Simulation summary

Task: estimate the DFT-r2SCAN result for Zr3CSbN (space group P-3m1).
Answer: unscreened plasma energy of free electrons 4.36 eV, least unscreened plasma energy over polarisations 3.85 eV, lowest plasmon 18.11 eV, plasmonic quality −ε1/ε2 at 633 nm 0.45, sunlight absorbed by an opaque piece 37 % and daylight through a 10 nm film 29 %

Task: estimate the DFT-r2SCAN result for SrCu5Ge2 (space group Immm).
Answer: unscreened plasma energy of free electrons 5.34 eV, least unscreened plasma energy over polarisations 4.85 eV, lowest plasmon 14.44 eV, plasmonic quality −ε1/ε2 at 633 nm 0.80, sunlight absorbed by an opaque piece 35 % and daylight through a 10 nm film 41 %

Task: estimate the DFT-r2SCAN result for Ni4PtCu15 (space group P4/mmm).
Answer: unscreened plasma energy of free electrons 5.89 eV, plasmonic quality −ε1/ε2 at 633 nm 0.42, sunlight absorbed by an opaque piece 32 %, daylight through a 10 nm film 23 %, width of hyperbolic range 0.00 eV and mean interband ε2 from 800 to 2500 nm 35

Task: estimate the DFT-r2SCAN result for Ba3InSb2O9 (space group P-3m1).
Answer: unscreened plasma energy of free electrons 2.86 eV, least unscreened plasma energy over polarisations 1.73 eV, lowest plasmon 1.56 eV, interband onset 4.83 eV, width of clear window above plasmon 3.27 eV and sunlight absorbed by an opaque piece 68 %

Q: What does DFT-r2SCAN give for V4AlSiC2 (space group P-6m2)?
A: The unscreened plasma energy of free electrons is 3.86 eV, the least unscreened plasma energy over polarisations is 1.42 eV, the sunlight absorbed by an opaque piece is 47 %, the daylight through a 10 nm film is 28 % and the mean interband ε2 from 800 to 2500 nm is 29.

Q: What does DFT-r2SCAN give for HfZrCu (space group P4/mmm)?
A: The unscreened plasma energy of free electrons is 3.43 eV, the least unscreened plasma energy over polarisations is 2.83 eV, the lowest plasmon is 15.53 eV, the plasmonic quality −ε1/ε2 at 633 nm is 0.03, the sunlight absorbed by an opaque piece is 41 % and the daylight through a 10 nm film is 21 %.

Q: What does DFT-r2SCAN give for SrCu6P2 (space group P4/mmm)?
A: The unscreened plasma energy of free electrons is 4.94 eV, the least unscreened plasma energy over polarisations is 4.47 eV, the lowest plasmon is 15.02 eV, the plasmonic quality −ε1/ε2 at 633 nm is 0.22, the sunlight absorbed by an opaque piece is 47 % and the daylight through a 10 nm film is 40 %.

Task: estimate the DFT-r2SCAN result for Nb3W2Mo (space group Cmmm).
Answer: unscreened plasma energy of free electrons 7.71 eV, least unscreened plasma energy over polarisations 7.51 eV, lowest plasmon 12.11 eV, plasmonic quality −ε1/ε2 at 633 nm 0.23, sunlight absorbed by an opaque piece 33 % and daylight through a 10 nm film 21 %

Q: What does DFT-r2SCAN give for WNi2RhPt (space group P21/m)?
A: The unscreened plasma energy of free electrons is 2.48 eV, the least unscreened plasma energy over polarisations is 1.96 eV, the sunlight absorbed by an opaque piece is 36 %, the daylight through a 10 nm film is 11 %, the width of hyperbolic range is 0.00 eV and the mean interband ε2 from 800 to 2500 nm is 59.

Task: estimate the DFT-r2SCAN result for LaCuGa3 (space group I-4m2).
Answer: unscreened plasma energy of free electrons 4.74 eV, least unscreened plasma energy over polarisations 4.29 eV, lowest plasmon 13.76 eV, sunlight absorbed by an opaque piece 42 %, daylight through a 10 nm film 18 % and width of hyperbolic range 0.00 eV

Q: What does DFT-r2SCAN give for Ba2SrAu6 (space group P6/mmm)?
A: The unscreened plasma energy of free electrons is 4.30 eV, the least unscreened plasma energy over polarisations is 3.30 eV, the lowest plasmon is 7.40 eV, the plasmonic quality −ε1/ε2 at 633 nm is 0.02, the sunlight absorbed by an opaque piece is 51 % and the daylight through a 10 nm film is 38 %.

Q: What does DFT-r2SCAN give for LaWC2 (space group Pnma)?
A: The unscreened plasma energy of free electrons is 2.80 eV, the least unscreened plasma energy over polarisations is 2.49 eV, the lowest plasmon is 13.85 eV, the sunlight absorbed by an opaque piece is 53 %, the daylight through a 10 nm film is 31 % and the width of hyperbolic range is 0.00 eV.

Task: estimate the DFT-r2SCAN result for CaCu2In2 (space group C2/m).
Answer: unscreened plasma energy of free electrons 5.69 eV, least unscreened plasma energy over polarisations 5.38 eV, lowest plasmon 11.29 eV, plasmonic quality −ε1/ε2 at 633 nm 0.83, sunlight absorbed by an opaque piece 33 % and daylight through a 10 nm film 37 %

Task: estimate the DFT-r2SCAN result for Sr3Tl2Pb (space group Cmmm).
Answer: unscreened plasma energy of free electrons 4.57 eV, least unscreened plasma energy over polarisations 3.89 eV, lowest plasmon 10.68 eV, plasmonic quality −ε1/ε2 at 633 nm 1.4, sunlight absorbed by an opaque piece 30 % and daylight through a 10 nm film 49 %

Task: estimate the DFT-r2SCAN result for Cr5Rh (space group P4/mmm).
Answer: unscreened plasma energy of free electrons 3.36 eV, least unscreened plasma energy over polarisations 2.52 eV, lowest plasmon 9.72 eV, sunlight absorbed by an opaque piece 45 %, daylight through a 10 nm film 16 % and width of hyperbolic range 0.00 eV

Task: estimate the DFT-r2SCAN result for Ag2Au3Ge (space group P21/m).
Answer: unscreened plasma energy of free electrons 5.39 eV, least unscreened plasma energy over polarisations 4.42 eV, plasmonic quality −ε1/ε2 at 633 nm 0.40, sunlight absorbed by an opaque piece 31 %, daylight through a 10 nm film 18 % and width of hyperbolic range 0.00 eV